First-principles data

| Compound | Space group | System | Functional | Result |
|---|---|---|---|---|
| Au2 Ca1 Mg2 | I4/mmm, tetragonal | - | HSE06 | calculated band gap 0.0 eV |
| Mo1 Pt1 Zn1 | P4mm, tetragonal | - | PBEsol | cell volume per atom 15 Å^3/atom |
| Bi2 Sn1 Zn1 | R3m, rhombohedral | - | LDA | bulk elastic modulus 42 GPa |
| Al1 C4 Hf2 Nb1 | Pmmm, orthorhombic | lattice parameters set to Hf2ZrAlC4 values | HSE06 | D(E) averaged from about 0.2 eV below to about 0.2 eV above EF 0.102 states/eV per atom |